ZnBe3S3Se [P3m1] by BLYP+U -> lowest optical phonon at the zone centre (negative if imaginary) 78.79 cm⁻¹
AlGa2ScN4 [Amm2] by PBEsol -> transverse speed of sound in a polycrystal 3.970 km/s, elastic Debye temperature 580.0 K